Simulation summary

Within r2SCAN+rVV10, a lutetium dopant on a calcium site in monoclinic CaCrF$_5$ in C2/c (1 in 4) (remark: doubtful: it includes the strain energy of another functional's geometry) is found to have a substitution energy of -0.19 eV.
Within HSE06 hybrid DFT, a neutral rubidium vacancy in orthorhombic Rb$_2$PdSe$_2$ in Immm (35-atom cell) is found to have a calculated widest gap near the Fermi level of 1.782 eV and a calculated gap between filled and empty levels of 0.000 eV.
A neutral molybdenum vacancy in tetragonal Ta$_3$Mo$_2$ in I4/mmm (25-atom cell) was studied in r2SCAN meta-GGA, where its density of states within about 0.4 eV of the Fermi level equals 0.888 states/eV per atom.
Within vdW-DF, a niobium dopant on an indium site in D019 Ti$_3$In in P6$_3$/mmc (1 in 6) (remark: doubtful: it includes the strain energy of another functional's geometry) is found to have a substitution energy of 0.69 eV.
Within DFT (PBEsol), the (100) face of tetragonal U$_2$Pt$_2$In in P4/mbm (7.7 Å film) (remark: not the ground state) is found to have a density of states within about 0.2 eV of the Fermi level of 2.648 states/eV per atom, a spin polarisation near the Fermi level of 69.06 % and a largest spin moment on one atom of 2.210 μB.
Within DD-RSH-CAM, trigonal In$_5$AlAs$_6$ in P31m is found to have a calculated widest gap near the Fermi level of 0.832 eV and a calculated gap between filled and empty levels of 0.832 eV.
monoclinic Mg$_2$HgO$_3$ in C2/m was studied in r2SCAN+D3(BJ), where its volume equals 11.1 Å³/atom.
Within r2SCAN meta-GGA, a zirconium dopant on a niobium site in orthorhombic NbVMo$_6$ in Amm2 (1 in 4) is found to have a density of states within about 0.4 eV of the Fermi level of 0.519 states/eV per atom.
A lead dopant on a vanadium site in scheelite-type lutetium orthovanadate (1 in 4) was studied in DFT (PBEsol), where its net spin moment of the cell equals 1 μB and its largest spin moment on one atom equals 0.127 μB.
The (010) face of orthorhombic TiCoP in Pnma (5.3 Å film) was studied in DFT-LDA (remark: doubtful: it includes the strain energy of another functional's geometry), where its surface energy equals 3.12 J/m2.
tetragonal MoPt$_4$ in I4/m was studied in HISS, where its density of states within about 0.2 eV of the Fermi level equals 0.628 states/eV per atom.
Within SCAN+rVV10, a neutral O vacancy (site 3 of 4) in WTi2IrO8 in Cmm2 (24-atom cell) is found to have a density of states within about 0.4 eV of the Fermi level of 0.098 states/eV per atom.
A neutral Ti interstitial in TiSnPtS6 in Cm (27-atom cell, from the pure elements) was studied in r2SCAN+rVV10, where its formation energy equals -2.02 eV.
Within DFT (PBEsol), trigonal Cs$_2$PdNiH$_6$ in P$\bar{3}$m1 is found to have a volume of 16.3 Å³/atom.
Within r2SCAN+D3(BJ), a molybdenum dopant on an iridium site in hexagonal Sr$_5$Ir$_3$O$_{12}$ in P$\bar{6}$2m (1 in 6) (remark: doubtful: the cells may be in different spin or electronic states, so their differences needn't come from the stated change) is found to have a density of states within about 0.4 eV of the Fermi level of 0.278 states/eV per atom.
A mercury dopant on a gallium site in tetragonal Ga$_2$Te$_5$ (digallium pentatelluride) in I4/m (1 in 16) was studied in r2SCAN meta-GGA, where its substitution energy equals 1.45 eV.